Computed values

DD-r²SCAN predicts that a substitutional carbon impurity adjacent to a copper interstitial defect (C_Si–Cuᵢ) in Si (net spin 1 μB at charge 0 and 0 μB at charge -1, in a metastable form at charge 0) (remark: one charge is never the lowest (negative U); the pair isn't bound at some charges; such values missed their lab check) has a vertical emission energy if radiative (electron capture at charge 0) of 0.05 eV, a vertical photoionization energy (electron release from charge -1) of 0.77 eV, a vertical emission energy if radiative (hole capture at charge -1) of 0.38 eV and a vertical photoionization energy (hole release from charge 0) of 1.10 eV. r2SCAN gives Si-doped tetragonal HfO₂ (P42/nmc) with 6.25% of the cation sites substituted (clamped to the polar phase's (001) plane at +1% biaxial strain, in its own lowest orientation, one quasi-random Hf30Si2O64 cell) (remark: the same calculation in r2SCAN+rVV10 missed its lab check; the tetragonal cell is distorted, and is tetragonal only on average) a mean static permittivity (at fixed strain) of 23.2, a static permittivity normal to the film (at fixed strain, with its fourfold axis in the film's plane) of 26.0, a lowest principal static permittivity (at fixed strain) of 17.8, a middle principal static permittivity (at fixed strain) of 24.2 and a highest principal static permittivity (at fixed strain) of 27.6. optB88-vdW on rev-vdW-DF2 geometries gives an ordered monolayer of the sulfonic acid C6H6O3S (R-SO3H → RSO3* + H*, R = phenyl, H* on a surface anion) on pristine (1̄11) facet of monoclinic-phase HfO₂ (2.29 molecules per nm², 1 per cell) (remark: this kind of calculation missed its lab check; such changes were mostly too negative) a change in work function on coating (the step in the vacuum level, with no band bending) of -0.46 eV. HSE06 on r²SCAN geometries predicts that a Zn atom (bonded to 4 O; 3.54 Å from the defect) at interstitial H (charge +1; as a hydroxyl; nearest metals Zn at 2.6 Å, In at 2.7 Å, In at 2.8 Å, Ga at 3.2 Å and Ga at 3.2 Å) in low-density amorphous InGaZnO₄ (5.53 g/cm³) (remark: such values missed their lab check; a learned potential made the glass; includes a lasting rearrangement of the glass) has a quadrupole coupling C_Q of ⁶⁷Zn of 21.6 MHz.